First-principles data

rev-vdW-DF2 predicts that the reaction Ni(CH2CHCH2)2* → Ni(CH2CHCH2)* + CH2CHCH2* on Ni-terminated δ-Ni2Si(100) (axes b < a < c) precovered with 2.9 CH2CHCH2 per nm² (1.05 nm² cell) (remark: the saddle has no imaginary mode on a rigid slab) has a Ni-C distance in the transition state (breaking bond) of 2.65 Å, a net Bader charge on the adsorbate in the transition state of -0.46 e and a zero-point correction to the forward barrier of -0.01 eV.
rev-vdW-DF2 predicts that the surface step Ni(CH₂CHCH₂)₂(ads) → Ni(CH₂CHCH₂)(ads) + CH₂CHCH₂(ads) on Ni/Si-terminated NiSi(111) with a preadsorbed I coverage of 5.2 nm⁻² (1.16 nm² cell) (remark: the saddle has no imaginary mode on a rigid slab; the surface itself rearranges) has a Ni-C distance in the transition state (breaking bond) of 2.85 Å, a net Bader charge on the adsorbate in the transition state of -1.23 e and a zero-point correction to the forward barrier of -0.03 eV.